DFT results

Within PBEsol+D3(BJ), MgAl2O4 spinel (Fd-3m) (-1.5% biaxial strain in the (110) plane) is found to have a calculated smallest valence-to-conduction band gap at the same k-point of 5.394 eV.

Within GLLB-SC, In2CS (I-42d) is found to have a hole conductivity effective mass (directional harmonic mean) of 0.231 m₀.

Ni2B3 (P63/mmc) was studied in MACE-MPA-0 (machine-learned potential) (remark: doubtful: it relaxed to a cell whose proportions differ from the given one's by over 8%), where its lowest ω_opt(Γ) (< 0 if imaginary) equals 116.0 cm⁻¹.

Co3N (P6322) (spins ferromagnetic) was studied in WC, where its DOS near EF (about ±0.2 eV) equals 1.218 states/eV per atom, its spin polarization near EF equals -44.11 % and its largest local spin magnetic moment μ_spin equals 0.877 Bohr magnetons.